Simulation summary

Within r²SCAN, yttrium on the gallium site (YGa) in IGZO (ZnInGaO4) (space group R3m, #160) (ordered host, defect in charge state 0) is found to have an on-site spring constant k_min of yttrium in the most compliant direction of 19.2 eV/Å², an on-site IFC of Y (intermediate axis) of 21.9 eV/Å² and an Y self-force constant along the stiffest principal axis of 21.9 eV/Å².